Simulation summary

## B2 ScAl (space group Pm3̄m, #221)
r2SCAN, from the Fermi surface results
average plasma frequency: 3.67 eV

## ReRu₂Ir (space group Cmcm, #63)
r2SCAN, from the Fermi surface results
average plasma frequency: 5.55 eV